Simulation summary

MnPt₂Ta [P4/mmm, #123], (102) surface plane / RPBE / adsorption energy of H by RPBE -0.58 eV
hemimorphite (Zn₄Si₂O₇(OH)₂·H₂O) / HSE06 / theoretical band gap 5.26 eV
As₄HgIn₄Se [R3m, #160] / r2SCAN+rVV10 / energy of the cheapest swap of two unlike atoms 0.04 eV
Ba3SO6 [Fm-3m] / r2SCAN / volume 14.7 Å³ per atom